- Gd3MgO [R-3m]: PBEsol+U mean density of states in a window of roughly ±0.4 eV centred on E_F 0.733 states/eV per atom, maximum local spin moment 7.003 μ_B
- NiSb4Te7 [P-3m1]: optPBE-vdW (remark: doubtful: the average over energy may be far from the value at the Fermi level itself, and can even change the other way) mean density of states in a window of roughly ±0.4 eV centred on E_F 0.469 states/eV per atom